Simulation summary

We ran SevenNet-l3i5 (machine-learned potential) on a H substitutional on O (HO) in Zr3O [P6322] (1 in 6) and found that its substitution energy E_sub is 4.69 eV.

When an In substitutional on Pb (InPb) (site 2 of 2) in ordered PbZr0.5Ti0.5O3 [R3m] (1 in 8) is calculated with r²SCAN+rVV10, the substitution energy E_sub is 1.17 eV.

We ran r²SCAN+D3(BJ) on C substituting for Se in rock-salt MgSe [Fm-3m] (1 in 27) (remark: doubtful: it includes the strain energy of another functional's geometry) and found that its substitution energy E_sub is 6.84 eV.

When a C substitutional on P (CP) (site 1 of 5) in ordered In0.125Ga0.875P0.625As0.375 [Pm] (1 in 10) is calculated with r²SCAN+SOC (remark: doubtful: it includes the strain energy of another functional's geometry), the substitution energy E_sub is 3.10 eV.

We ran r2SCAN meta-GGA on a Pb substitutional on Si (PbSi) (site 3 of 4) in ordered Sn0.0625Si0.4375Ge0.5 [P-4m2] (1 in 14) and found that its substitution energy E_sub is 0.85 eV.

We ran vdW-DF-cx on a Co substitutional on Ge (CoGe) in orthorhombic perovskite zinc metagermanate (1 in 8) (remark: doubtful: it includes the strain energy of another functional's geometry) and found that its substitution energy E_sub is 2.46 eV.

When a Bi substitutional on Cu (BiCu) in Cu2CaO3 [Pmmn] (1 in 16) is calculated with HSE06 hybrid DFT (remark: doubtful: it includes the strain energy of another functional's geometry), the substitution energy E_sub is -0.03 eV.

When a Cd substitutional on Ag (CdAg) in tetragonal silver indium sulfide (1 in 8) is calculated with r²SCAN+D3(BJ), the substitution energy E_sub is 0.00 eV.